First-principles data

crystal & case & functional & remark & EB(Cu 2p3/2) (EF = 0, calibrated to one experimental line) [eV] & Cu 2p3/2 BE shift from the substrate signal [eV] \\
\hline
bare Cu(111) surface & surface Cu atom (bonded to 9 Cu, and to Hf of the adsorbate; 0.3 Å below the adsorbate-free surface's top heavy atom) beside intact adsorbed HfI4, surface coverage 1.14 nm⁻² & RPBE ΔSCF on r2SCAN+rVV10 geometries & its lab check passed, but had no case like this & 933.37 & 0.56 \\